hexagonal boron nitride, boron on the nitrogen site (B(N)), at the measured lattice, charge +1, spin 1/2, about C1 symmetry, nucleus: B with 3 N at 1.44 to 1.47 Å, 4.14 Å from the atom with the most spin / PBEsol on HSE06 geometries (remark: the state is in doubt) / isotropic component of the boron-11 hyperfine interaction 7.38 MHz / dipolar hyperfine coupling T of ¹¹B (A∥ = a_iso + 2T) 1.51 MHz / nuclear quadrupole coupling constant of ¹¹B 3.34 MHz / spin density integrated over the atom's Voronoi cell 0.011 electrons